Simulation summary

| compound | space group | expt. | theory | result |
|---|---|---|---|---|
| Mg2Cd2TeSe3 | C2, no. 5 | - | HSEsol | ε_∞ 5.37; frequency of the lowest-lying optic mode at the zone centre 51 cm^-1; maximum phonon frequency ω_max at Γ (with NAC) 312 cm^-1 |
| V5O12 | P21/c, no. 14 | - | HSE06, on the structure from r²SCAN+U | ε_∞ 5.02 |
| chalcopyrite AGS | I-42d, no. 122 | electronic permittivity = 5.7 (chalcopyrite) | r²SCAN | ε_∞ 6.24; frequency of the lowest-lying optic mode at the zone centre 35 cm^-1; maximum phonon frequency ω_max at Γ (with NAC) 389 cm^-1; mean wavenumber of the polar vibrational modes 226 cm^-1 |
| Rb2CdSnO4 | I-4, no. 82 | - | r²SCAN | ε_∞ 3.30; frequency of the lowest-lying optic mode at the zone centre 69 cm^-1; maximum phonon frequency ω_max at Γ (with NAC) 682 cm^-1; mean wavenumber of the polar vibrational modes 100 cm^-1 |
| Bi2NiMnO6 | C2/c | - | PBEsol+U, on the structure from r²SCAN+U | ε_∞ 8.65 |
| gallium(II) chloride (GaCl2) | Pnna, no. 52 | - | r²SCANh | ε_∞ 3.15; frequency of the lowest-lying optic mode at the zone centre 11 cm^-1; maximum phonon frequency ω_max at Γ (with NAC) 399 cm^-1 |
| calcite-type magnesium carbonate | - | - | r²SCAN | ε_∞ 2.66; frequency of the lowest-lying optic mode at the zone centre 218 cm^-1; maximum phonon frequency ω_max at Γ (with NAC) 1606 cm^-1; mean wavenumber of the polar vibrational modes 315 cm^-1 |
| Sc2Ge2O7 | P21/c | - | r²SCAN | ε_∞ 3.62; frequency of the lowest-lying optic mode at the zone centre -56 cm^-1; maximum phonon frequency ω_max at Γ (with NAC) 1092 cm^-1 |